DFT results

Compound  Symmetry  Functional  Average volume per atom [Å3/atom]
K2 O12 Te3 Zr1  R-3m  r2SCAN  15.1